Simulation summary

r2SCAN+rVV10 predicts that Mg_5 on hydroxylated monoclinic HfO$_{2}$($\bar{1}$11) (2.3 terminal, 2.3 bridging OH per nm²) (lowest flat-lying form) has a shortest Mg-Mg distance within the cluster of 2.88 Å, a shortest distance to a surface O atom of 1.99 Å, a net Hirshfeld spin moment on the cluster of 0.0 μB and an adhesion energy against the free cluster frozen in this shape (positive if bound) of 4.73 eV.
RPBE//r2SCAN+rVV10 predicts that the etch step HCl(g) → Cl (on 1 In) + H (on 1 O) (HCl splitting its H-Cl bond, starting over In and O) on fluorinated (111)-oriented slab of bixbyite In$_{2}$O$_{3}$ with 10.1 × 10¹⁴ fluorine atoms per cm² (1.78 nm² cell) (remark: not checked against measurements; the surface has many forms, and lower ones may exist) has an adsorption energy before reaction (negative if bound) of 0.20 eV and a reaction energy (from the separated reactants to the product) of -0.18 eV.